Simulation summary

Compound, Symmetry, Case, Functional, Unrelaxed formation energy [eV], Change of net moment [μB]
Ba2LaSbO6, #12, "neutral Sb monovacancy, Sb-rich", DFT-r2SCAN, 14.23, 1
Ba2CuO2Cl, #166, "neutral Cl monovacancy, Cl-rich", DFT-r2SCAN, 4.91, 1
W3MoSe8, #187, "neutral Se monovacancy, 2h (1/3, 2/3, z) site with z = 0.44, under selenium-rich conditions", r2SCAN+rVV10, 3.25, 0.0
Ta4C3N, #221, "neutral N monovacancy, N-rich", DFT-r2SCAN, 1.98, 0.0